Computed values

L10 PtV, ε_biax = +2% in the (001) plane by DFT (PBEsol) -> lowest zone-center optical phonon frequency (negative if imaginary) 169.1 1/cm
Cs2KRhH6 [Fm-3m] by r2SCAN meta-GGA -> lowest zone-center optical phonon frequency (negative if imaginary) 68.79 1/cm
MoSi2C3 [P3m1] by PET-OMat-S (machine-learned potential) -> lowest zone-center optical phonon frequency (negative if imaginary) 117.3 1/cm
cubic perovskite SrSiO3, P = 15 GPa by DFT (PBEsol) -> lowest zone-center optical phonon frequency (negative if imaginary) 273.4 1/cm, mean electronic dielectric constant ε∞ 3.923, orientationally averaged refractive index in the long-wavelength limit 1.981, double refraction (ne − no) 0.000; vs experimental value: SrSiO3 (monoclinic) at ambient pressure: refractive index 1.637 (at 589 nm, larger of two listed indices)
CuBa2O3 [Immm] by r2SCAN meta-GGA -> lowest zone-center optical phonon frequency (negative if imaginary) 89.16 1/cm
VTi2Si3 [Amm2] by r2SCAN meta-GGA -> lowest zone-center optical phonon frequency (negative if imaginary) 157.8 1/cm
rock-salt MgSe [Fm-3m], +2.4% uniaxial deformation along [001] by r2SCAN meta-GGA -> lowest zone-center optical phonon frequency (negative if imaginary) 130.7 1/cm, mean electronic dielectric constant ε∞ 5.758, orientationally averaged refractive index in the long-wavelength limit 2.400, double refraction (ne − no) 0.016; vs experimental value: unstrained MgSe (rock salt, Fm-3m): refractive index 2.44 (at 589 nm); unstrained MgSe (rock-salt, Fm-3m): electronic permittivity 5.95
ScRhBr6 [C2] by rVV10 -> lowest zone-center optical phonon frequency (negative if imaginary) 61.55 1/cm
Co2VTiP2 [P-4m2] by r2SCAN meta-GGA -> lowest zone-center optical phonon frequency (negative if imaginary) 194.7 1/cm
Mg2ZnN2 [I4/mmm], +1% uniaxial strain along [100] by DFT (PBEsol) -> lowest zone-center optical phonon frequency (negative if imaginary) 160.3 1/cm, lattice thermal conductivity (κxx + κyy + κzz)/3 at 300 K 15.76 W/(m K), basal-plane (⊥ c) lattice thermal conductivity at T = 300 K 14.33 W/(m K), κL,c(300 K) 18.61 W/(m K), average κL at 300 K (isotopically pure) 16.74 W/(m K)
L12 Ni3Mn [Pm-3m], -1% uniaxial deformation along [110] by HSE06 hybrid DFT -> lowest zone-center optical phonon frequency (negative if imaginary) 205.3 1/cm
Al2Pt5La [I4/mmm] by DFT (PBEsol) -> lowest zone-center optical phonon frequency (negative if imaginary) 67.86 1/cm
Cd4PbSeTe4 [I4/mmm] by r2SCAN meta-GGA -> lowest zone-center optical phonon frequency (negative if imaginary) 25.71 1/cm
chalcopyrite InCuS2, (001) plane strained biaxially by +3%, remaining dimensions unchanged by r2SCAN meta-GGA -> lowest zone-center optical phonon frequency (negative if imaginary) 70.85 1/cm
RhW [Pmma], ε_biax = +2.4% in the (010) plane by PET-OMat-S (machine-learned potential) -> lowest zone-center optical phonon frequency (negative if imaginary) 88.62 1/cm
Ba2IrO4 [I4/mmm], +1% biaxial strain in the (110) plane, other dimensions held by DFT (PBEsol) -> lowest zone-center optical phonon frequency (negative if imaginary) 89.41 1/cm
NbTaCN [P-6m2] by SevenNet-0 (machine-learned potential) -> lowest zone-center optical phonon frequency (negative if imaginary) 64.24 1/cm
TaLaBa2O6 [R-3] by r2SCAN meta-GGA -> lowest zone-center optical phonon frequency (negative if imaginary) 31.26 1/cm
AlZnPdRh [P4mm], -1.5% uniaxial deformation along [110] by DFT (PBEsol) -> lowest zone-center optical phonon frequency (negative if imaginary) 121.8 1/cm
TiZn2Se2S2 [Fmm2] by r2SCAN meta-GGA -> lowest zone-center optical phonon frequency (negative if imaginary) 68.20 1/cm
AuSbS2 [Cm] by PET-MAD-S 1.6+D3(BJ) (machine-learned potential) -> lowest zone-center optical phonon frequency (negative if imaginary) 67.04 1/cm
AgAlO2 [P3m1] by r2SCAN meta-GGA -> lowest zone-center optical phonon frequency (negative if imaginary) -41.19 1/cm, mean electronic dielectric constant ε∞ 5.018, orientationally averaged refractive index in the long-wavelength limit 2.240, double refraction (ne − no) 0.127
BiAg2Ni3 [P-6m2], in the unit cell of Ni3In2Bi by HSE06 hybrid DFT -> lowest zone-center optical phonon frequency (negative if imaginary) 26.48 1/cm
Ga5InP3Sb3 [P3m1] by r2SCAN meta-GGA -> lowest zone-center optical phonon frequency (negative if imaginary) 29.08 1/cm
Pt3PdNi4 [I4/mmm] by EAM (force field) -> lowest zone-center optical phonon frequency (negative if imaginary) 30.78 1/cm
Ga3La2Ca [P4/mmm], -2.4% uniaxial deformation along [001] by DFT (PBEsol) -> lowest zone-center optical phonon frequency (negative if imaginary) 55.86 1/cm
Sn3GeSe4 [Cm], P = 0.5 GPa by DFT (PBEsol) -> lowest zone-center optical phonon frequency (negative if imaginary) 19.05 1/cm
CoNb2Si2 [Immm] by HSE06 hybrid DFT -> lowest zone-center optical phonon frequency (negative if imaginary) 122.4 1/cm
ThLaN2I [P21/m], P = 1 GPa by DFT (PBEsol) -> lowest zone-center optical phonon frequency (negative if imaginary) 42.59 1/cm
GaCuW2 [Pmmm] by HSE06 hybrid DFT -> lowest zone-center optical phonon frequency (negative if imaginary) -54.67 1/cm
Ni4RhTa [F-43m], ε_biax = +0.75% in the (001) plane by r2SCAN meta-GGA -> lowest zone-center optical phonon frequency (negative if imaginary) 115.3 1/cm
NiMnCo2B2 [Fmm2], strained +1.5% in shear between [001] and [100] by DFT (PBEsol) -> lowest zone-center optical phonon frequency (negative if imaginary) 119.6 1/cm